DFT results

DFT-r2SCAN predicts that Ru<sub>2</sub>Re (P6<sub>3</sub>/mmc) has an ab-plane electron-phonon resistivity at 300 K of 8.879 uOhm cm, a phonon-limited resistivity along the c axis at 300 K of 9.744 uOhm cm, an electron-phonon coupling strength λ of 0.441 and a mean free path of electrons at 300 K of 8.606 nm.

DFT-r2SCAN predicts that Lu2C3N6 (R-3c) (-0.8% uniaxial strain along [1-100]) has a static dielectric constant of 8.4.